| Crystal | Space group | Case | Theory | Remark | Result |
|---|---|---|---|---|---|
| ordered AlSb0.75As0.25 | P-43m | point defect Mg_i, ordered compound, μi set to the pure elements | rev-vdW-DF2 with HSE06 band edges | a lower state may be missing; not checked against measurements | formation energy with the Fermi level at midgap 0.74 eV; lowest-formation-energy charge state at midgap 2 e |
| CH3OH* → CH2OH* + H* step on an Ru(0001) slab with 3.1 Me-amd per nm² already adsorbed | - | 1.59 nm² cell, Me-amd: N,N'-dimethylacetamidinate | rev-vdW-DF2 | this method missed its lab check on clean surfaces' barriers; it binds differently on the clean surface; the clean surface's cell may differ in width | change in transition-state energy from the clean surface, with both energies relative to the gas 0.60 eV |
| a single Ti adatom at an A step (with a square microfacet) of Ir(111) | - | - | r2SCAN+rVV10 | this method missed its lab check on metal adatoms | energy change on adsorbing a free atom at the step's foot (negative if bound) -7.752 eV |
| Mg replacing Ga near the interface of an amorphous Al2O3 layer on amorphous InGa3Zn2O8 | - | 0.3 Å from interface 1 in a-InGa3Zn2O8, coordinated by 4 O | TASK | one site in one model; shallow levels aren't counted | thermodynamically stable charge state with EF at the valence band maximum of amorphous InGa3Zn2O8 0.00 e; thermodynamically stable charge state for EF at the a-InGa3Zn2O8 CBM -1 e |
| TMS-functionalized α-cristobalite SiO2(101) with 2.4 O-TMS and 2.4 OH per nm² | - | O atom (in CH2O; bonded to C, and to Si of the surface; accepting an H bond from O) of reacted HCHO (turned into C2H5O (with CH3 from the slab, on Si)), θ = 0.61 nm⁻² | PBEsol ΔSCF on r2SCAN+rVV10 geometries | not checked against measurements; one of several forms of this termination; other products may be lower | O 1s core-electron binding energy shift (ΔCEBE) relative to O bound to C in an isolated HCHO molecule -2.37 eV |
| product complex of the gas-phase ligand exchange Ru(CH2CHCH2)2(cod) + BH3 → RuH(CH2CHCH2)(cod) + BH2CH2CHCH2 | - | singlet; cod: 1,5-cyclooctadiene | PW6B95-D3(BJ)//ωB97X-D3(BJ) | not checked against measurements | ΔH(298 K) relative to separated reactants -99.2 kJ/mol |
| reaction of H3PO4(aq) with the silicon nitride model cage Si4(NH)6 that breaks the Si–N bond of Si(OH)-NH at one corner (remaining corners terminated with H) | - | 3 extra explicit H2O, [etchant] = 1 M, associative pathway | ωB97M-V/SMD//B3LYP-D4 | this method missed its lab check | electronic energy of the first intermediate (adduct) relative to the separated reactants -103.0 kJ/mol; INT2 (adduct) electronic energy relative to infinitely separated reactants -93.7 kJ/mol; ΔE(TS2, H transfer) relative to separated reactants -87.7 kJ/mol; electronic energy of the third intermediate (an adduct) with respect to the isolated reactants -109.2 kJ/mol |
| amorphous indium gallium oxide with an atomic In:Ga ratio of 1:1 | - | In atom (neighbours O at 2.05, 2.15 and 2.30 Å; nearest metal Ga at 3.18 Å; 3.12 Å from the defect) with the most spin in its sphere at an O vacancy holding one H (charge 0; as H on metal; the missing O was bonded to 3 In and 1 Ga; nearest metals Ga at 2.1 Å, In at 2.5 Å, In at 2.7 Å, In at 3.2 Å and In at 3.2 Å) | LAK on r2SCAN geometries | a learned potential made the glass; this form is never the stable one in HSE06 | site-projected s spin magnetisation (PAW sphere) 0.232 electrons; p component of the local spin magnetization in the PAW sphere 0.109 electrons; d-orbital spin population in the atom's PAW sphere -0.009 electrons |
| zinc blende ZnS | F-43m | point defect C_i, Δμi = 0 for all elements, relative to the elemental phases | HSE06 | a lower state may be missing; not checked against measurements | formation energy in the -1 charge state with the Fermi level at the valence band maximum 8.30 eV; formation energy in the -2 charge state with the Fermi level at the valence band maximum 11.35 eV |
| zinc blende GaN with Sr on 4.17% of the cation sites and Si on 4.17% of the cation sites | - | stress-free, one quasi-random Ga44Sr2Si2N48 cell | r2SCAN | not checked against measurements | unit-cell parameter a 4.527 Å |
| intermediate of the gas-phase ligand exchange MoO2I2 + Al(N(CH3)2)3 → MoO2(N(CH3)2)I + Al(N(CH3)2)2I | - | singlet state, after bond formation but before bond cleavage | PW6B95-D3(BJ)//ωB97X-D3(BJ) | not checked against measurements | ΔH(298 K) relative to separated reactants -115.4 kJ/mol |
| WF6 adsorbed on Pt(111)-(2×2)-O with 0.25 ML O in fcc hollows | - | associative (non-dissociative) adsorption at 0.94 nm⁻² | r2SCAN+rVV10 | - | slab deformation energy 0.00 eV; adsorbate deformation energy 0.00 eV; interaction energy of the deformed adsorbate and surface -0.46 eV; ΔEc,nl on adsorption (nonlocal dispersion term) -0.34 eV |
| gas-phase protolysis Ti(N(CH3)2)2Cl2 + HI → Ti(N(CH3)2)Cl2I + HN(CH3)2 | - | - | r2SCAN-D4//ωB97X-D3(BJ) | the same calculation in ωB97M-V missed its lab check on activation energies | activation enthalpy ΔH‡ at 298 K for the singlet pathway from isolated reactants -28.1 kJ/mol |
| isolated slab with 3 metal-atom layers built from bulk P21/c HfO2 in the (-111) orientation | - | H2O coverage of 4 per 44 Å² on each side | LDA on r2SCAN+rVV10 geometries | not checked against measurements; some molecules are loosely bound and turn easily; sensitive to the arrangement of H | abs(E_vac(top face) − E_vac(bottom face)) 0.00 eV |
| Ge(111) terminated with 1 ML Cl (one per top Ge atom) and carrying an extra 1.6 Cl/nm² | - | reaction Cl(g) → Cl(surface), cell area 1.25 nm² | HSE06//r2SCAN+rVV10 | r2SCAN+rVV10 missed its lab check on metals; a rebuilt layer, which a real surface needn't reach | mean ΔE_rxn from zero up to this coverage -1.60 eV |
| SrF2(111) | - | reaction Sr* + 2 F* + 2 Ga(NMe2)3(g) → Sr vacancy + Sr(NMe2)2(g) + 2 GaF(NMe2)2(g) at a top Sr atom (originally bonded to 7 F), 1.29 nm² cell | rev-vdW-DF2//r2SCAN+rVV10 | r2SCAN+rVV10 missed its lab check on which materials etch | overall reaction energy per removed atom 8.14 eV |
| amorphous indium zinc oxide with an atomic In:Zn ratio of 5:1 | - | O atom (bonded to 3 In and 1 Zn; 3.41 Å from the defect) at an O vacancy (charge 0; the missing O was bonded to 3 In; nearest metals In at 1.5 Å, In at 1.9 Å, In at 2.7 Å, In at 2.8 Å and Zn at 2.9 Å) | r2SCAN | not checked against measurements; a learned potential made the glass; with the core hole its sign may differ | O 1s BE shift (initial state only) vs. mean O BE of the defect-free film 0.21 eV; O 1s binding energy shift without final-state effects, relative to the same atom in the absence of the defect -0.13 eV |
| bare CoSi2(111), ending in a Si-Co-Si trilayer | - | surface Co atom (bonded to 7 Si, and to Mo of the adsorbate; 0.7 Å below the adsorbate-free surface's top heavy atom) beside intact adsorbed MoCl5, coverage 0.91 per nm² | RPBE ΔSCF on r2SCAN+rVV10 geometries | its lab check passed, but had no case like this; its calibration, in a metal, may not carry over; at best metastable, as a reacted form is lower | Co 2p3/2 binding energy (referenced to the Fermi level, calibrated to one measured line) 778.62 eV |
| the reaction HfH(NH)F* → HfH(NH)* + F* on Hf/N-terminated HfN(100) | - | - | rev-vdW-DF2 | this method missed its lab check | activation barrier relative to the adsorbed reactant 1.29 eV |
| bare W(110) slab | - | surface W atom (bonded to 10 W, and to 2 Cl of the adsorbate; 0.1 Å above the adsorbate-free surface's top heavy atom) beside reacted PCl3 (split into P (on W) and 3 × Cl (on W)), θ = 0.88 nm⁻² | RPBE ΔSCF on r2SCAN+rVV10 geometries | its lab check passed, but had no case like this; other products may be lower | W 4f7/2 binding energy (referenced to the Fermi level, calibrated to one measured line) 31.39 eV; tungsten 4f7/2 core-electron binding energy shift (ΔCEBE) from the same level in the substrate 0.00 eV |
| extra titanium atom in porous organosilicate glass (SiCOH) with a 2:3 methyl-to-Si ratio | - | defect charge 0, energetically preferred site of each cell, arithmetic mean over cells | HSE06 on r2SCAN geometries | not checked against measurements; the glass is a bond-switching model | solution energy relative to a free Ti atom -2.36 eV |
| amorphous SiO2 capped with amorphous HfO2 | - | Hf atom (bonded to 6 O at 1.98 to 2.13 Å; 3.5 Å from the defect's centre; 3.4 Å into the amorphous HfO2 from the interface) at interstitial H (charge +1; 5.8 Å into the amorphous HfO2 from the interface) in a stack | r2SCAN ΔSCF on HSE06 geometries | atoms' shifts narrowly missed their lab check; one small model of the interface; the frozen core made Hf's shifts 21% too large in test molecules | Hf 4f binding energy shift relative to the average inside the defect-free amorphous HfO2 0.01 eV |
| Gd-doped tetragonal (P42/nmc) Hf0.5Zr0.5O2 with Gd on 12.5% of cation sites and compensating vacancies on 3.12% of O sites | - | lattice-matched to the polar phase's (001) plane under +2% biaxial strain, own minimum-energy orientation, cation disorder from a single Hf14Zr14Gd4O62 SQS | HSE06 on r2SCAN+rVV10 geometries | the same calculation in r2SCAN+rVV10 missed its lab check; the tetragonal cell is distorted, and is tetragonal only on average | relative energy with respect to the ferroelectric Pca2_1 film 13.4 meV per formula unit |
| β-Si3N4(0001) slab terminated by 6.0 NH2 and 6.0 NH per square nanometer of surface | - | N atom (in Cl4H3N2Si2; bonded to H, N and Si; accepting an H bond from N) of the adsorbed product of the step N-Si(SiCl3)Cl2* + N2H4 → N-Si(SiCl3)Cl(NHNH2)* + HCl (earlier: Si2Cl6 binds at N-H and loses Cl as HCl; SiCl3 = trichlorosilyl), θ = 0.67 nm⁻² | HSE06 ΔSCF on r2SCAN+rVV10 geometries | its lab check passed, but had no case like this; the product may have lower forms | binding energy Eb of the nitrogen 1s level with respect to the vacuum level of the surface without adsorbates (calibrated to one measured line) 403.83 eV; nitrogen 1s core-electron binding energy shift (ΔCEBE) from the same level in the substrate 3.39 eV |